First-principles data

Formula	Space group	System	Functional	E_form of ionized Zr at the CBM [eV]
InAlN2	Pmc21	Zr on Al's site	derived from HSE06, and from a hydrogen-like model (on r2SCAN+rVV10's band mass), and from the study of a defect (r2SCAN+rVV10, against HSE06's band edges)	1.32